DFT results

- Rh interstitial in a-Hf2Si2O5N2, q = +3, ensemble mean over amorphous models, lowest-energy site in each: r2SCAN (remark: this method missed its lab check; a learned potential made the glass; charge or spin leaves the guest in some cells) distance from Rh to its nearest atom 1.98 Å
- α-cristobalite SiO2(101) with 4.9 single silanols per nm², reaction O-H* + SiF4 → O-SiF3* + HF (first ligand exchange), 1.63 nm² cell: transition-state theory on HSE06-D3(BJ)//r2SCAN+rVV10 (remark: r2SCAN+rVV10 missed its lab check on barriers) log10 of the rate of crossing the barrier in s⁻¹ (from the gas at 1 Torr, per free site, 100 °C) -6.7, log10 of the rate of crossing the barrier in s⁻¹ (from the gas at 1 Torr, per free site, 200 °C) -5.2, log10 of the rate of crossing the barrier in s⁻¹ (from the gas at 1 Torr, per free site, 300 °C) -4.2, log10 of the rate of crossing the barrier in s⁻¹ (from the gas at 1 Torr, per free site, 400 °C) -3.5, log10 of the rate constant of crossing the barrier in s⁻¹ (from the adsorbed state, 100 °C) 0.4, log10 of the rate constant of crossing the barrier in s⁻¹ (from the adsorbed state, 200 °C) 2.6